First-principles data

r²SCAN gives the recoil ejection of O from the surface of bare bixbyite Y2O3(111) (kick 25° from the outward normal at a random open azimuth to the O atom, which has 3 O-Y bonds to the surface and is outermost, 1.94 nm² cell at 0 K) (remark: not checked against measurements) an unrelaxed removal energy of neutral O (all atoms fixed) of 9.56 eV. HSE06 gives Hf<sub>0.25</sub>Zr<sub>0.75</sub>O<sub>2</sub> (Pca2₁) doped with Ti at 3.12% of the cation sublattice (stress-free, one quasi-random Zr24Hf7TiO64 cell, single domain, axis 1 the long one and 3 along the polarization as counted from fluorite) (remark: not checked against measurements) a piezoelectric constant e<sub>33</sub> of -1.59 C/m2, a piezoelectric constant e<sub>31</sub> of -2.50 C/m2, a piezoelectric constant e<sub>32</sub> of -1.96 C/m2, a piezoelectric constant e<sub>15</sub> of -0.44 C/m2 and a piezoelectric constant e<sub>24</sub> of 0.58 C/m2. r²SCAN predicts that a Ga atom (bonded to 4 O; 3.77 Å from the defect) at an O vacancy (charge +2; the missing O was bonded to 1 In, 1 Ga and 2 Zn; nearest metals Zn at 1.9 Å, Ga at 2.0 Å, Zn at 2.4 Å, In at 2.5 Å and Ga at 3.2 Å) in InGaZnO<sub>4</sub> in the amorphous phase (remark: not checked against measurements; a learned potential made the glass; without the cell's charged background, about 0.2 eV higher per unit of positive charge; with the core hole its sign may differ) has an initial-state Ga 1s core-level binding energy shift relative to the Ga average in the defect-free film of -0.30 eV and an initial-state chemical shift of the Ga 1s XPS binding energy from the same atom's defect-free value of -0.01 eV. ωB97X-D3(BJ) gives the gas-phase reaction Hf(CH3)2Cp2 + Si(OH)(OSiH3)3 → Hf(CH3)2Cp(OH) + Si(OSiH3)3(cyclo[CHCHCHCHCH]) (second reactant: a molecular model of a lone silanol; surface modeled: silica) a reaction entropy ΔS<sub>r</sub> (298 K, 1 bar) of 18.5 J/(mol K) and a ΔZPE of reaction of -9.4 kJ mol⁻¹. rev-vdW-DF2 predicts that the band of the O-H stretch of weakly hydrogen-bonded OH bonded to Si (one mode per cell) at the reacting site after the step O-MoCl4* + H2S → O-MoCl3(SH)* + HCl (earlier: MoCl5 binds at O-H and loses Cl as HCl) on α-cristobalite SiO2(101) with 4.9 single silanols per nm² (1.6 nm² cell) (remark: the product may have lower forms) has a mean length of the bonds involved in the stretch of 0.981 Å. r²SCAN gives cleavage fracture on a (100) plane decorated with Se_Cu substitutional defects in Cu (No. 225) (3.92 Se per nm² or 1 per 4 primitive cells of the plane, neutral cell, cut between atomic planes 1.79 Å apart) (remark: this method missed its lab check) a relaxed ΔW<sub>sep</sub> per Se atom (bulk-to-surface E<sub>seg</sub>, negative if embrittling) of -1.86 eV and a relaxed (W<sub>sep</sub> − W<sub>sep</sub>,pure)/W<sub>sep</sub>,pure of -33.6 %. HSE06 gives indium on the hafnium site near the interface of a-HfO<sub>2</sub> on a-InGa<sub>3</sub>Zn<sub>2</sub>O<sub>8</sub> (5.7 Å into the amorphous HfO2 from interface 1, at a site bonded to 7 O) (remark: one site in one model) a net spin moment, q = +1 of 0.00 μB, a nearest-neighbor distance of the In atom, to O, charge state +1 of 2.129 Å and an IAO partial charge on In (charge state +1) of 1.21 e. HSE06 on r²SCAN geometries gives an O atom (bonded to 1 In and 2 Ga; 3.32 Å from the defect) at interstitial H (charge -1; as a hydroxyl; nearest metals In at 2.4 Å, In at 2.5 Å, In at 2.5 Å, In at 2.9 Å and Ga at 3.2 Å) in indium gallium oxide (amorphous, 2 In per 1 Ga) (remark: such values missed their lab check; a learned potential made the glass; it may ionize in a larger cell; metals trap two of the electrons, and in HSE06 such forms are almost never as stable as charge +1; includes a lasting rearrangement of the glass) a ¹⁷O C_Q of 5.82 MHz.